First-principles data

a-Al$_2$O$_3$ with a surface OH coverage of 7.2 per nm², reaction C4H12NOSi* + H* → C4H13NOSi at a full inhibitor layer of bis(dimethylamino)dimethylsilane (bound by SiMe2(NMe2)2 + H* → SiC4H12N* + C2H7N; 1.8 per nm²), cell footprint 1.11 nm² by transition-state theory on r2SCAN+rVV10 (remark: this method missed its lab check on layers' densities and losses; one patch of a glass that a learned potential made; the slab has a lower form) => log10 of the net rate per site in s⁻¹ at 150 °C, ignoring competing reactions -0.3, log10 of the net rate per site in s⁻¹ at 250 °C, ignoring competing reactions 3.5, log10 of the net rate per site in s⁻¹ at 350 °C, ignoring competing reactions 6.0, log10 of the net rate per site in s⁻¹ at 450 °C, ignoring competing reactions 7.8